Computed values

r²SCAN gives cesium hexafluorozirconate (Cs<sub>2</sub>ZrF<sub>6</sub>) in P6<sub>3</sub>mc, No. 186 an occupied Cs p-band center of -3.86 eV.